LAK on r2SCAN geometries gives an O atom (bonded to 2 In and 1 Ga; 3.94 Å from the defect) at an O vacancy (charge 0; the missing O was bonded to 3 In; nearest metals In at 1.7 Å, In at 2.0 Å, In at 2.3 Å, Ga at 3.0 Å and Ga at 3.5 Å) in amorphous In-Ga-Zn oxide (In:Ga:Zn = 3:2:1) (remark: such values missed their lab check; a learned potential made the glass) a C_Q (e²qQ/h) of ¹⁷O of 4.89 MHz.
HSE06 on r2SCAN geometries predicts that an O atom (bonded to 2 In and 2 Zn; 3.84 Å from the defect) (the higher in coupling of 2 such) at an O vacancy holding two H (charge +2; as one H on metal and a hydroxyl; the missing O was bonded to 3 In; nearest metals In at 1.9 Å, In at 2.3 Å, In at 2.7 Å, Zn at 3.3 Å and Zn at 3.4 Å) in amorphous In-Zn-O with In:Zn = 1:1 (remark: such values missed their lab check; a learned potential made the glass; includes a lasting rearrangement of the glass) has a C_Q (e²qQ/h) of ¹⁷O of 3.05 MHz.
r²SCAN gives an O atom (bonded to 3 Ga; 3.36 Å from the defect) at an O vacancy (charge +2; the missing O was bonded to 2 Ga; nearest metals Ga at 1.6 Å, Ga at 2.7 Å, Zn at 2.8 Å, Ga at 3.1 Å and In at 3.5 Å) in amorphous multicomponent oxide with In, Ga and Zn cations in a mole ratio of 1:3:2 (remark: such values missed their lab check; a learned potential made the glass; includes a lasting rearrangement of the glass) a C_Q (e²qQ/h) of ¹⁷O of 6.50 MHz and a ηQ of 0.41.
LAK on r2SCAN geometries gives an O atom (bonded to 1 In and 3 Zn at 1.95 to 2.13 Å) in amorphous In-Ga-Zn oxide (In:Ga:Zn = 2:1:3) (defect-free, quenched sample 6) (remark: such values missed their lab check; a learned potential made the glass) a C_Q (e²qQ/h) of ¹⁷O of 2.37 MHz.
HSE06 on r2SCAN geometries gives an O atom (bonded to 2 In and 2 Zn; 3.57 Å from the defect) at interstitial H (charge +1; as a hydroxyl; nearest metals Zn at 2.4 Å, In at 2.6 Å, In at 2.8 Å, In at 2.9 Å and In at 3.0 Å) in amorphous In-Zn-O with In:Zn = 2:1 (remark: such values missed their lab check; a learned potential made the glass; the structure isn't a minimum in HSE06) a C_Q (e²qQ/h) of ¹⁷O of 1.89 MHz.
LAK on r2SCAN geometries gives an O atom (bonded to 2 In and 2 Zn; 3.24 Å from the defect) at interstitial H (charge +1; as a hydroxyl; nearest metals In at 2.6 Å, In at 2.7 Å, In at 2.7 Å, In at 3.0 Å and In at 3.1 Å) in amorphous multicomponent oxide with In, Ga and Zn cations in a mole ratio of 4:1:1 (remark: such values missed their lab check; a learned potential made the glass) a C_Q (e²qQ/h) of ¹⁷O of 2.07 MHz.
r²SCAN predicts that an O atom (bonded to 1 Ga and 2 Zn; to 1 Ga and 3 Zn without the defect; 3.67 Å from the defect) at interstitial H (charge +1; as a hydroxyl; nearest metals Zn at 2.4 Å, Zn at 2.4 Å, Zn at 2.5 Å, Zn at 2.6 Å and Zn at 2.8 Å) in amorphous Ga-Zn-O with Ga:Zn = 1:5 (remark: such values missed their lab check; a learned potential made the glass; includes a lasting rearrangement of the glass; the sign means little, as η is near 1) has a C_Q (e²qQ/h) of ¹⁷O of -4.02 MHz and a ηQ of 0.97.
LAK on r2SCAN geometries predicts that an O atom (bonded to 1 Ga and 2 Zn; 3.79 Å from the defect) at an O vacancy holding two H (charge +2; as one H on metal and a hydroxyl; the missing O was bonded to 2 Ga and 2 Zn; nearest metals Ga at 1.7 Å, Ga at 2.3 Å, Zn at 2.4 Å, Zn at 2.5 Å and Ga at 3.5 Å) in amorphous Ga-Zn-O with Ga:Zn = 2:1 (remark: such values missed their lab check; a learned potential made the glass) has a C_Q (e²qQ/h) of ¹⁷O of 3.95 MHz.
r²SCAN gives an O atom (bonded to 2 In and 1 Ga; 2.92 Å from the defect) at an O vacancy holding one H (charge -1; as H on metal; the missing O was bonded to 3 Ga; nearest metals Ga at 1.5 Å, Ga at 2.1 Å, Ga at 2.4 Å, Ga at 3.7 Å and Ga at 3.8 Å) in amorphous multicomponent oxide with In, Ga and Zn cations in a mole ratio of 1:4:1 (remark: such values missed their lab check; a learned potential made the glass; metals trap two of the electrons, and in HSE06 such forms are almost never as stable as charge +1) a C_Q (e²qQ/h) of ¹⁷O of 5.38 MHz and a ηQ of 0.45.
r²SCAN predicts that an O atom (of a hydroxyl; neighbours Ga at 1.86 Å (which has 4 O), Ga at 1.97 Å (5 O); H at 0.968 Å; 0.97 Å from the defect) at interstitial H (charge -1; as a hydroxyl; nearest metals Ga at 2.4 Å, Ga at 2.4 Å, Ga at 2.9 Å, Ga at 3.3 Å and Ga at 3.4 Å) in Ga2O3 in the amorphous phase (remark: such values missed their lab check; a learned potential made the glass; metals trap two of the electrons; includes a lasting rearrangement of the glass) has a C_Q (e²qQ/h) of ¹⁷O of 7.33 MHz and a ηQ of 0.76.
LAK on r2SCAN geometries gives an O atom (bonded to 3 In and 2 Zn at 1.95 to 2.48 Å) in amorphous In-Zn oxide (In:Zn = 1:2) (defect-free, quenched sample 7) (remark: such values missed their lab check; a learned potential made the glass) a C_Q (e²qQ/h) of ¹⁷O of 2.06 MHz.
r²SCAN predicts that an O atom (bonded to 3 Ga; 3.31 Å from the defect) at interstitial H (charge -1; as H on metal; nearest metals Ga at 1.5 Å, In at 2.7 Å, Ga at 2.8 Å, Ga at 3.5 Å and Ga at 3.6 Å) in amorphous In-Ga-O with In:Ga = 1:2 (remark: such values missed their lab check; a learned potential made the glass; usually not the lowest form at this charge; includes a lasting rearrangement of the glass) has a C_Q (e²qQ/h) of ¹⁷O of 4.96 MHz and a ηQ of 0.79.
r²SCAN gives an O atom (bonded to 4 In; 2.91 Å from the defect) at an O vacancy (charge 0; the missing O was bonded to 3 In and 1 Ga; nearest metals In at 1.5 Å, In at 2.4 Å, Ga at 2.5 Å, In at 2.6 Å and In at 2.8 Å) in amorphous In-Ga-O with In:Ga = 3:1 (remark: such values missed their lab check; a learned potential made the glass; it may ionize in a larger cell; includes a lasting rearrangement of the glass) a C_Q (e²qQ/h) of ¹⁷O of -3.91 MHz and a ηQ of 0.83.
LAK on r2SCAN geometries predicts that an O atom (bonded to 4 In; 2.98 Å from the defect) at an O vacancy with one H 2.5 Å away (charge -1; as H on metal; the missing O was bonded to 2 In, 1 Ga and 1 Zn; the metals nearest to the vacant site are In at 1.6 Å, Ga at 1.7 Å, Zn at 2.3 Å, In at 2.6 Å and In at 3.5 Å) in amorphous multicomponent oxide with In, Ga and Zn cations in a mole ratio of 2:3:1 (remark: such values missed their lab check; a learned potential made the glass; metals trap two of the electrons, and in HSE06 such forms are almost never as stable as charge +1) has a C_Q (e²qQ/h) of ¹⁷O of -2.06 MHz.
LAK on r2SCAN geometries predicts that an O atom (bonded to 3 Ga; 3.24 Å from the defect) at interstitial H (charge +1; as a hydroxyl; nearest metals Ga at 2.3 Å, Ga at 2.6 Å, In at 2.7 Å, Ga at 2.8 Å and In at 3.0 Å) in amorphous multicomponent oxide with In, Ga and Zn cations in a mole ratio of 1:2:1 (remark: such values missed their lab check; a learned potential made the glass) has a C_Q (e²qQ/h) of ¹⁷O of 5.05 MHz.
HSE06 on r2SCAN geometries predicts that an O atom (bonded to 1 Ga and 2 Zn; 1.65 Å from the defect) at interstitial H (charge +1; as a hydroxyl; nearest metals Zn at 2.6 Å, In at 2.6 Å, Ga at 2.6 Å, In at 2.7 Å and Zn at 2.8 Å) in InGaZnO4 in the amorphous phase (remark: such values missed their lab check; a learned potential made the glass; includes a lasting rearrangement of the glass) has a C_Q (e²qQ/h) of ¹⁷O of -3.52 MHz.
r²SCAN predicts that an O atom (bonded to 1 In and 3 Zn; 2.67 Å from the defect) at an O vacancy holding one H (charge -1; as H on metal; the missing O was bonded to 1 In and 3 Zn; nearest metals Zn at 1.7 Å, Zn at 1.9 Å, In at 2.1 Å, Zn at 2.6 Å and Zn at 2.9 Å) in amorphous In-Zn-O with In:Zn = 1:5 (remark: such values missed their lab check; a learned potential made the glass; it may ionize in a larger cell; metals trap two of the electrons, and in HSE06 such forms are almost never as stable as charge +1) has a C_Q (e²qQ/h) of ¹⁷O of -3.06 MHz and a ηQ of 0.26.
r2SCAN with semicore states predicts that an O atom (bonded to 2 In and 2 Zn at 1.91 to 2.20 Å) in amorphous In-Ga-Zn oxide (In:Ga:Zn = 3:1:1) (defect-free, quenched sample 8) (remark: such values missed their lab check; a learned potential made the glass) has a C_Q (e²qQ/h) of ¹⁷O of 2.74 MHz.
LAK on r2SCAN geometries gives an O atom (bonded to 4 In at 2.16 to 2.30 Å) in amorphous In-Ga-O with In:Ga = 2:1 (quenched sample no. 3, free of defects) (remark: such values missed their lab check; a learned potential made the glass) a C_Q (e²qQ/h) of ¹⁷O of -1.86 MHz.
HSE06 on r2SCAN geometries gives an O atom (bonded to 3 In and 1 Zn; 2.67 Å from the defect) at interstitial H (charge +1; as a hydroxyl; nearest metals Ga at 2.3 Å, In at 2.6 Å, In at 2.8 Å, Ga at 3.1 Å and In at 3.2 Å) in amorphous multicomponent oxide with In, Ga and Zn cations in a mole ratio of 2:1:1 (remark: such values missed their lab check; a learned potential made the glass; includes a lasting rearrangement of the glass) a C_Q (e²qQ/h) of ¹⁷O of -2.06 MHz.
LAK on r2SCAN geometries predicts that an O atom (bonded to 2 Ga and 1 Zn; 3.88 Å from the defect) at interstitial H (charge +1; as a hydroxyl; nearest metals Ga at 2.4 Å, Ga at 2.5 Å, Ga at 2.7 Å, Ga at 3.1 Å and Ga at 3.4 Å) in amorphous Ga-Zn oxide (Ga:Zn = 5:1) (remark: such values missed their lab check; a learned potential made the glass; includes a lasting rearrangement of the glass) has a C_Q (e²qQ/h) of ¹⁷O of 5.54 MHz.
LAK on r2SCAN geometries gives an O atom (bonded to 1 In, 1 Ga and 1 Zn; 3.22 Å from the defect) at an O vacancy (charge +2; the missing O was bonded to 1 Ga and 3 Zn; nearest metals Zn at 2.2 Å, Zn at 2.3 Å, Zn at 2.3 Å, Ga at 2.7 Å and Zn at 3.2 Å) in amorphous multicomponent oxide with In, Ga and Zn cations in a mole ratio of 1:1:2 (remark: such values missed their lab check; a learned potential made the glass) a C_Q (e²qQ/h) of ¹⁷O of 3.37 MHz.
HSE06 on r2SCAN geometries predicts that an O atom (bonded to 1 Ga and 2 Zn; 2.85 Å from the defect) at interstitial H (charge +1; as a hydroxyl; nearest metals Zn at 2.5 Å, Zn at 2.5 Å, Zn at 2.6 Å, Ga at 3.1 Å and In at 3.6 Å) in amorphous multicomponent oxide with In, Ga and Zn cations in a mole ratio of 1:3:6 (remark: such values missed their lab check; a learned potential made the glass; includes a lasting rearrangement of the glass) has a C_Q (e²qQ/h) of ¹⁷O of 5.22 MHz.
r²SCAN gives an O atom (bonded to 1 In and 2 Ga; 3.37 Å from the defect) at an O vacancy holding two H (charge 0; as two H on metals; the missing O was bonded to 3 Ga; nearest metals Ga at 2.0 Å, Ga at 2.1 Å, Ga at 2.5 Å, Ga at 3.4 Å and In at 3.5 Å) in amorphous In-Ga oxide (In:Ga = 1:5) (remark: such values missed their lab check; a learned potential made the glass) a C_Q (e²qQ/h) of ¹⁷O of 5.99 MHz and a ηQ of 0.71.
r²SCAN predicts that an O atom (bonded to 2 In and 1 Zn; 3.95 Å from the defect) at interstitial H (charge -1; as a hydroxyl; nearest metals In at 2.6 Å, In at 2.7 Å, Ga at 2.7 Å, In at 2.8 Å and In at 3.0 Å) in amorphous multicomponent oxide with In, Ga and Zn cations in a mole ratio of 2:1:2 (remark: such values missed their lab check; a learned potential made the glass; it may ionize in a larger cell; metals trap two of the electrons, and in HSE06 such forms are almost never as stable as charge +1; includes a lasting rearrangement of the glass) has a C_Q (e²qQ/h) of ¹⁷O of 4.80 MHz and a ηQ of 0.68.
LAK on r2SCAN geometries predicts that an O atom (bonded to 4 In; 3.20 Å from the defect) at interstitial H (charge +1; as a hydroxyl; nearest metals Ga at 2.5 Å, In at 2.6 Å, In at 2.6 Å, In at 2.9 Å and In at 3.1 Å) in amorphous multicomponent oxide with In, Ga and Zn cations in a mole ratio of 5:1:3 (remark: such values missed their lab check; a learned potential made the glass) has a C_Q (e²qQ/h) of ¹⁷O of -1.54 MHz.
r2SCAN with semicore states gives an O atom (bonded to 3 In and 1 Zn at 1.95 to 2.31 Å) in amorphous In-Zn-O with In:Zn = 1:3 (quenched sample no. 7, free of defects) (remark: such values missed their lab check; a learned potential made the glass) a C_Q (e²qQ/h) of ¹⁷O of 2.45 MHz.
LAK on r2SCAN geometries predicts that an O atom (bonded to 3 In and 1 Zn; 2.91 Å from the defect) at an O vacancy holding one H (charge -1; as H on metal; the missing O was bonded to 3 In; nearest metals In at 1.7 Å, In at 2.0 Å, In at 2.3 Å, In at 2.9 Å and Zn at 3.4 Å) in amorphous In-Zn-O with In:Zn = 5:1 (remark: such values missed their lab check; a learned potential made the glass; the structure isn't a minimum in HSE06; it may ionize in a larger cell; metals trap two of the electrons, and in HSE06 such forms are almost never as stable as charge +1) has a C_Q (e²qQ/h) of ¹⁷O of 2.72 MHz.
LAK on r2SCAN geometries gives an O atom (bonded to 2 In and 1 Ga at 1.83 to 2.12 Å) in amorphous In-Ga-O with In:Ga = 1:1 (quenched sample no. 6, free of defects) (remark: such values missed their lab check; a learned potential made the glass) a C_Q (e²qQ/h) of ¹⁷O of -2.15 MHz.
r²SCAN predicts that an O atom (bonded to 2 Ga and 1 Zn; 3.85 Å from the defect) at an O vacancy with one H 2.6 Å away (charge -1; as H on metal; the missing O was bonded to 4 Zn; the metals nearest to the vacant site are Zn at 1.5 Å, Zn at 1.6 Å, Zn at 1.8 Å, Zn at 2.1 Å and Zn at 3.5 Å) in amorphous Ga-Zn-O with Ga:Zn = 1:2 (remark: such values missed their lab check; a learned potential made the glass; metals trap two of the electrons, and in HSE06 such forms are almost never as stable as charge +1) has a C_Q (e²qQ/h) of ¹⁷O of 5.20 MHz and a ηQ of 0.59.
r2SCAN with semicore states predicts that an O atom (bonded to 3 In at 2.09 to 2.13 Å) in amorphous multicomponent oxide with In, Ga and Zn cations in a mole ratio of 5:1:6 (quenched sample no. 6, free of defects) (remark: such values missed their lab check; a learned potential made the glass) has a C_Q (e²qQ/h) of ¹⁷O of 4.22 MHz.
LAK on r2SCAN geometries gives an O atom (bonded to 4 In; 2.77 Å from the defect) at interstitial H (charge +1; as a hydroxyl; nearest metals In at 2.5 Å, In at 2.6 Å, In at 2.6 Å, In at 3.0 Å and In at 3.4 Å) in amorphous In2O3 (remark: such values missed their lab check; a learned potential made the glass) a C_Q (e²qQ/h) of ¹⁷O of 4.02 MHz.